Simulation summary

Crystal & Symmetry & System & Method & Remark & Formation energy [eV per atom] & measured \\
\hline
FeHf2Si2 & C2/m & - & SOGGA & doubtful: it includes the strain energy of another functional's geometry & -0.94 & - \\
Cu6Pt5Ni3Co2 & P1 & 62% unlike-species pairs, P1 ordering & HSE & doubtful: it includes the strain energy of another functional's geometry & -0.18 & - \\
ScYO3 & R-3 & - & SCAN & doubtful: it includes the strain energy of another functional's geometry & -3.85 & - \\
SnFeRuZr & F-43m & - & SevenNet-0 (machine-learned potential) & - & -0.36 & - \\
AlAuS2 & P4_2/m & - & LDA & doubtful: it relaxed to a cell whose proportions differ from the given one's by over 8% & -0.68 & - \\
MoCo4Ta5 & P4/mmm & - & PET-OMat-S (machine-learned potential) & - & -0.13 & - \\
Ni5PdFe2 & Pbam & - & MACE-MPA-0 (machine-learned potential) & - & -0.07 & - \\
rutile SnO2 & P4_2/mnm & - & MS-B86bl & - & -1.55 & formation enthalpy = -138.8 kcal/mol (rutile) \\
MnRhAu & P4/nmm & - & GGA-PBEsol & - & 0.01 & - \\
Cr3NbC4 & Fmm2 & - & rMS-RPBEl & doubtful: it includes the strain energy of another functional's geometry & 0.09 & - \\
ordered GaP0.2As0.4Sb0.4 & I-4m2 & - & r²SCAN & - & -0.33 & - \\
Zn5Se4Te & Immm & - & GGA-PBEsol & - & -0.35 & - \\
PtNbTa & P4/nmm & - & MS-B86bl & - & -0.45 & - \\
VSiC2 & R3m & - & LDA & doubtful: it includes the strain energy of another functional's geometry & 0.11 & - \\
MgAg2I4 & Cmmm & - & HSE & - & -0.77 & - \\
FeRuMg2O6 & R3 & 23% unlike-species pairs, R3 ordering & r²SCAN & doubtful & -2.02 & - \\
AlB4Sb3As2 & R3m & - & GGA-PBEsol & - & 0.34 & - \\
Cu2GeS2Te & Imm2 & - & WC & - & -0.20 & - \\
FeRhSr2Si2 & P-4m2 & - & GAM & - & -0.24 & - \\
GaMnSc & P4/nmm & - & SevenNet-l3i5 (machine-learned potential) & - & -0.35 & - \\
Zr3S2Se2Te2 & P3m1 & - & rev-vdW-DF2 & - & -1.32 & - \\
HfRb4Te4 & I-42m & - & MS-PBEl & doubtful: it includes the strain energy of another functional's geometry & -1.03 & - \\
AlPt5Nb2 & Pmmm & - & PET-OMat-S (machine-learned potential) & - & -0.54 & - \\
Ag4Li & Immm & - & HSE & - & -0.09 & - \\